DFT results

transition-state theory on ωB97M-V//r²SCAN+rVV10 run on OH-terminated amorphous Al2O3 (7.2 OH nm⁻²), reaction O-H* + Ru(EtCp)2 → O-Ru(EtCp)* + EtCpH (Ru(EtCp)2 = bis(ethylcyclopentadienyl)ruthenium) at a full inhibitor layer of acetic acid (bound by AcOH + OH* → C2H3O2* + H2O; 5.4 per nm²), 1.11 nm² surface unit cell, gas-phase pressure of 10 Pa (remark: not checked against measurements; crowded by its periodic images; from a constrained structure, not a true saddle; one patch of a glass that a learned potential made; the final products' energy is unknown; the reference layer relaxed to a lower form; the slab has a lower form; with estimated vibrations) finished: log10(r_net / s⁻¹) per site at 150 °C, competing reactions neglected = -70.9, log10(r_net / s⁻¹) per site at 250 °C, competing reactions neglected = -57.8, log10(r_net / s⁻¹) per site at 350 °C, competing reactions neglected = -48.9